Calculated properties

According to r²SCAN+rVV10, a polar Pca2_1 ZrO2(001) slab between two CoAl(110) electrodes held at the same potential (8 cation planes thick, CsCl-type CoAl strained to fit the film, abrupt single-domain model, polarization counted from cubic fluorite, polarized from bottom to top, with one O moved from the film's outermost layer into the electrode at the bottom interface, one per 80 Å², neutral cell) (remark: not checked against measurements; the electrode is strained by up to 6.5%) has a d(vacancy–nearest Zr) after relaxation of 1.97 Å, a d(vacancy–nearest O) after relaxation of 2.30 Å, a d(vacancy–nearest Co) after relaxation of 1.72 Å, a d(vacancy–nearest Al) after relaxation of 1.98 Å, a distance from the moved O to the nearest O (after relaxation) of 2.55 Å and a relaxed d_min(O–Co) for the moved O of 1.94 Å.